Calculated properties

At the r2SCAN+rVV10 level, triclinic C11H16O5 in P-1 shows a volume of 8 Å³/atom. At the r²SCAN level, ZnGaAl6 in P4/mmm (remark: metallic, and in good metals electrons carry most of the heat) shows a bulk over shear modulus of 2.45, a longitudinal sound speed of 5.86 km/s, a transverse sound speed of 3.01 km/s, a mean sound speed of 3.37 km/s, a Debye temperature of 400 K and a minimum lattice thermal conductivity of 1.0 W/(m K). At the r²SCAN level, trigonal Cs3GdO6Sb2 in P-3m1 shows an energy above hull of 0.0 meV/atom, a cohesive energy of 4.46 eV/atom, a density of 5.49 g/cm³ and a formation energy with spin-orbit coupling of -2.104 eV/atom. At the r2SCAN+rVV10 level, trigonal At3FrRb2 in P-3m1 shows a distance to the next valence band of 0.00 eV. According to r²SCAN, orthorhombic Au3Mg2Sr in Cmcm has a formation energy of -0.6 eV/atom. According to r2SCAN+rVV10, monoclinic Ca2InLaTe4 in P2/m has a mean Bader basin volume (Ca) of 15.2 Å³, a mean Bader basin volume (La) of 24.1 Å³, a mean Bader basin volume (In) of 27.7 Å³ and a mean Bader basin volume (Te) of 47.3 Å³. At the r²SCAN level, tetragonal Ir2MgSi2 in I4/mmm shows an interband ε2 (3 eV) of 10 and an interband ε2 (5 eV) of 9.5. At the r²SCAN level, rhombohedral LiO12P3SnTi in R3c shows an electrons per atom (filled shells, P 3p) of 1.0, a band centre from the valence band top (filled shells, P 3p) of -5.28 eV, an electrons per atom (filled shells, O 2p) of 5.0 and a band centre from the valence band top (filled shells, O 2p) of -2.96 eV. At the r2SCAN+rVV10 level, TaSe2 in C2/m shows an energy above hull of 56 meV/atom, a cohesive energy of 5.46 eV/atom, a density of 8.47 g/cm³ and a formation energy with spin-orbit coupling of -0.880 eV/atom. When TaSe2 (α) is measured, the density is 8.6 g/cm³. At the r2SCAN+rVV10 level, monoclinic Ba6I5Tl in C2/m shows an electrons per atom (filled shells, I 5p) of 5.7 and a band centre from the Fermi level (filled shells, I 5p) of -5.51 eV. At the r²SCAN level, orthorhombic Al14SiZn in Amm2 (remark: metallic, and in good metals electrons carry most of the heat) shows a bulk over shear modulus of 2.71, a longitudinal sound speed of 6.58 km/s, a transverse sound speed of 3.27 km/s, a mean sound speed of 3.67 km/s, a Debye temperature of 436 K and a minimum lattice thermal conductivity of 1.2 W/(m K). At the r²SCAN level, monoclinic CaO9Ru2Sr3 in P21/c shows an elastic constant (C46) of -6.2 GPa.